Computed values

MgMn2P2 (P-3m1) by r2SCAN+rVV10 => highest magnetic moment on any atom 3.74 μB, net magnetization 0.00 T, energy of the lowest non-ferromagnetic order relative to the ferromagnetic state -456 meV per magnetic atom
SrCoRh2O6 (P312) by r2SCAN+U (remark: the magnetic order is undecided) => highest magnetic moment on any atom 0.35 μB, net magnetization 0.00 T, magnitude of the spin polarisation of the Fermi-level density of states 0.0 %, energy of the lowest non-ferromagnetic order relative to the ferromagnetic state -1 meV per magnetic atom
Mn3Ga4Si3N10 (P1) by r²SCAN => highest magnetic moment on any atom 3.89 μB, net magnetization 0.00 T, energy of the lowest non-ferromagnetic order relative to the ferromagnetic state -139 meV per magnetic atom
AgCuF6 (R-3) by HSE06+D3 => highest magnetic moment on any atom 1.25 μB, net magnetization 0.00 T